PBEsol run on TlPdYb [P31m], Zr_Yb center, site fraction 1/9 (remark: doubtful: the average over energy may be far from the value at the Fermi level itself, and can even change the other way) finished: D(E) averaged from about 0.4 eV below to about 0.4 eV above E_F = 3.623 states/eV per atom
r2SCAN+D3(BJ)-ATM run on Zr₆N₂O [Pnnm] finished: D(E) averaged from about 0.4 eV below to about 0.4 eV above E_F = 0.636 states/eV per atom
vdW-DF-cx run on InZr₂N [P6₃/mmc] finished: D(E) averaged from about 0.4 eV below to about 0.4 eV above E_F = 0.400 states/eV per atom
HISS run on Ag₅La [F-43m], Ag_La⁰ center, calculated in a cell of 24 atoms finished: D(E) averaged from about 0.4 eV below to about 0.4 eV above E_F = 0.364 states/eV per atom
r2SCAN run on V₄NbB₆ [Cmmm], Mo_V center (site 2 of 2), site fraction 1/16 finished: D(E) averaged from about 0.4 eV below to about 0.4 eV above E_F = 0.353 states/eV per atom
HSEsol run on TaNb3Mo4 [Pmmm] finished: D(E) averaged from about 0.4 eV below to about 0.4 eV above E_F = 0.602 states/eV per atom
BEEF-vdW run on Pd6Au5Al [Immm] finished: D(E) averaged from about 0.4 eV below to about 0.4 eV above E_F = 0.375 states/eV per atom
r2SCAN run on ordered HfTa₁.₅Nb₁.₅C₄ [C2/m], Zr_Hf center, site fraction 1/4 finished: D(E) averaged from about 0.4 eV below to about 0.4 eV above E_F = 0.302 states/eV per atom
mTASK run on MgScAu4Al2 [R-3m], neutral Al-on-Au antisite (next to 4 Al, 6 Au, 3 Mg and 1 Sc), 32-atom cell finished: D(E) averaged from about 0.4 eV below to about 0.4 eV above E_F = 0.318 states/eV per atom
optB86b-vdW run on SnAg₇ [Fm-3m], Pb_Sn center, site fraction 1/4 (remark: doubtful) finished: D(E) averaged from about 0.4 eV below to about 0.4 eV above E_F = 0.303 states/eV per atom
r2SCAN run on fluorite-type nickel disilicide, Mo_Ni center, site fraction 1/16 (remark: doubtful) finished: D(E) averaged from about 0.4 eV below to about 0.4 eV above E_F = 0.270 states/eV per atom
HSE06 run on Ti12PtIn3 [P4/mmm], neutral In vacancy (site 2 of 2), 32-atom cell finished: D(E) averaged from about 0.4 eV below to about 0.4 eV above E_F = 0.960 states/eV per atom